First-principles data

With DFT-r2SCAN, we obtain for MnPd6Cu5 in Cmmm a states at the Fermi level per eV per atom of its element (Mn 3d) of 0.11, a states at the Fermi level per eV per atom of its element (Pd 4d) of 0.15 and a states at the Fermi level per eV per atom of its element (Cu 3d) of 0.15.